Simulation summary

Within HSE06 on r²SCAN geometries, an O atom (bonded to 3 In and 1 Zn; 3.87 Å from the defect) at interstitial H (charge -1; as a hydroxyl; nearest metals Ga at 2.4 Å, In at 2.5 Å, Zn at 2.6 Å, In at 2.7 Å and Zn at 2.7 Å) in amorphous InGaZnO4 (cooled at 270 K/ps) (remark: such values missed their lab check; a learned potential made the glass; it may ionize in a larger cell; metals trap two of the electrons, and in HSE06 such forms are almost never as stable as charge +1; includes a lasting rearrangement of the glass) is found to have an oxygen-17 quadrupolar coupling C_Q of 2.00 MHz.